According to PBEsol on r²SCAN geometries, W(i) diffusion in ZrN (Fm-3m) (remark: not checked against measurements) has a migration barrier in all three dimensions of 1.52 eV and a solution energy at the highest saddle point, relative to bulk W of 12.29 eV.
At the rev-vdW-DF2//r²SCAN+rVV10 level, the reaction Ga(CH3)3(g) + H* → Ga(CH3)2* + CH4(g) (exchange with a surface group; the molecule's C atom bonds to the surface group's H atom, and the rest of the molecule stays on the surface) at a surface N atom on H-passivated AlN(000-1) (H on three top atoms in four, 1.00 nm² cell) (remark: not checked against measurements) shows a ΔE_ads before reaction (negative if bound) of -1.50 eV, an E_rxn (separated products vs. separated reactants) of -0.93 eV and a reaction energy to the adsorbed product state, referenced to the separated reactants, before desorption of -0.85 eV.
According to r²SCAN on HSE06 geometries, the Fe–H complex (Fe(i)–H(i)) in Si (charge +1, spin 1, about Cs symmetry, nucleus: Fe with 9 Si at 2.30 to 2.83 Å, part of the defect and with the most spin) has a spin density integrated over the atom's Voronoi cell of 2.102 electrons.
According to transition-state theory on HSE06-D3(BJ)//r²SCAN+rVV10, the reaction NH2* + aniline → NHPh* + NH3 on amorphous Si2N2O slab bearing NH2 (1.7 nm⁻²), OH (3.4 nm⁻²) and NH (3.4 nm⁻²) (1.18 nm² cell, gas at 10 Pa) (remark: r2SCAN+rVV10 missed its lab check on sticking probabilities; a lower path may exist; its edge-sharing tetrahedra may be unusually reactive; one patch of a glass that a learned potential made; the slab has a lower form) has an Arrhenius activation energy for reaction from the adsorbed state (250 °C) of 1.56 eV, a log10 of the forward rate constant from the adsorbed state (s⁻¹) at 250 °C of -3.7, a log10(k_−1/s⁻¹) for the reverse step at 250 °C of -2.2 and a log10 of the reaction probability at 250 °C of -13.2.
According to RPBE//rev-vdW-DF2, CH3CH(CH3)NCHCNC(CH3)CH3_ads on nickel (111) (remark: the same calculation in rev-vdW-DF2 missed its lab check) has an energy of formation from CH4(g), NH3(g) and H2(g) of 9.87 eV.
According to PBEsol + Boltzmann transport, Ti3AlC2 (P6_3/mmc) (remark: the same calculation in r2SCAN missed its lab check) has an electron-phonon resistivity at 673 K along [100] of 31.4 μΩ cm, a ρ_ph along the c axis at 673 K of 147 μΩ cm and a direction-averaged phonon-limited resistivity at 673 K of 42.5 μΩ cm.
At the PBE0-D3(BJ) level, the gas-phase reaction Mo(N(CH3)2)4 → Mo(CH3NCH2)(N(CH3)2)2 + HN(CH3)2 shows an abs(ν_imag) at the TS of 1478 cm⁻¹, a TS C···H distance (bond cleavage) of 1.512 angstrom, a TS Mo···N distance (bond cleavage) of 2.112 angstrom and a N-H bond length in the transition state (forming bond) of 1.292 angstrom.
According to r²SCAN, an O atom (bonded to 3 In and 1 Zn; 2.52 Å from the defect) at an O vacancy holding one H (charge -1; as H on metal; the missing O was bonded to 2 In, 1 Ga and 1 Zn; nearest metals In at 2.1 Å, Ga at 2.1 Å, Zn at 2.2 Å, In at 2.3 Å and Zn at 3.3 Å) in am-InGaZnO4 (remark: such values missed their lab check; a learned potential made the glass; it may ionize in a larger cell; metals trap two of the electrons, and in HSE06 such forms are almost never as stable as charge +1; the sign means little, as η is near 1) has a NQCC C_Q for ¹⁷O of -1.06 MHz and an electric field gradient asymmetry parameter of 0.98.
According to RPBE//rev-vdW-DF2, CF3C(O)2CHC(O)CF2O(ads) → CF3C(O)2CHC(O)CFO(ads) + F(ads) on the Cu(111) surface (remark: the saddle is mainly another motion than the bond's breaking) has a barrier height from the adsorbed reactant to the transition state of 0.18 eV.
According to B2GP-PLYP-D3(BJ)//ωB97X-D3(BJ), gaseous ZrCl(OMe)3 (name: chlorotrimethoxozirconium) (remark: not checked against measurements; the ion is at best metastable) has a vertical detachment energy of the anion of 1.35 eV.
According to ωB97M-V//PBE0-D3(BJ), the gas-phase reaction [Mo(OEt)5]2 → 2 Mo(OEt)5 (remark: not checked against measurements; a ground state's spin is unsure) has an enthalpy of dissociation at 298 K of 142.3 kJ/mol, a Δ_rG (298 K, 1 bar) of 67 kJ/mol, a Δ_rG (500 K, 1 bar) of 18 kJ/mol and a Δ_rG (700 K, 1 bar) of -29 kJ/mol.
According to LAK ΔSCF on r²SCAN geometries, an In atom (neighbours O at 2.07, 2.17, 2.18, 2.23, 2.26 and 2.35 Å; nearest metal Zn at 3.17 Å; 2.71 Å from the defect) at interstitial H (charge +1; as a hydroxyl; nearest metals In at 2.6 Å, In at 2.6 Å, In at 2.7 Å, Ga at 2.8 Å and In at 3.0 Å) in amorphous indium gallium zinc oxide with an atomic ratio of In:Ga:Zn = 4:2:3 (remark: not checked against measurements; a learned potential made the glass; without the cell's charged background, about 0.2 eV higher per unit of positive charge) has an In 3d XPS binding energy shift vs. the mean over In atoms in the defect-free film of 0.27 eV.
At the r²SCAN + transition-state theory with r²SCAN vibrations level, Zr–vacancy pair on the Al sublattice in Al3Zr (I4/mmm) (D023 structure) (remark: this method missed its lab check on diffusion in compounds; may not be converged with the cell's size) shows a log10(D_defect,c / cm² s⁻¹) at 300 °C of -22.5.
According to LAK on r²SCAN geometries, an O atom (bonded to 2 In and 2 Zn; 2.71 Å from the defect) at an O vacancy (charge 0; the missing O was bonded to 2 In and 2 Zn; nearest metals Zn at 1.6 Å, In at 2.0 Å, Zn at 2.2 Å, In at 2.6 Å and Zn at 2.7 Å) in amorphous In-Zn-O with In:Zn = 1:3 (remark: such values missed their lab check; a learned potential made the glass; it may ionize in a larger cell) has a NQCC C_Q for ¹⁷O of 2.88 MHz.
According to r²SCAN+rVV10, a 5-atom Bi cluster on the bare m-HfO2(-111) surface (lowest flat-lying form) has a shortest Bi-Bi distance in the cluster of 2.88 angstrom, a shortest distance to a surface O atom of 2.19 angstrom, a net Bader charge of the cluster of 0.24 e, a total Hirshfeld spin moment of the cluster of 0.9 μ_B and an E_adh, frozen free-cluster reference (positive = bound) of 2.50 eV.
At the r²SCAN-D4//ωB97X-D3(BJ) level, the gas-phase dissociation MoCl(CO)5 → MoCl(CO)4 + CO (remark: not checked against measurements) shows a bond dissociation energy at 0 K of 1.19 eV.